Simulation summary

Calculations on ScCrRu4Ga2 in P4/mmm with r2SCAN yield a lightness (L*) of 80, a colour parameter a* of 0.00, a b* of -2 and a chroma in the CIE L*a*b* colour space of 2. Calculations on HfMoAl in Imma with r2SCAN yield a lightness (L*) of 81, a colour parameter a* of 0.00, a b* of 1 and a chroma in the CIE L*a*b* colour space of 1.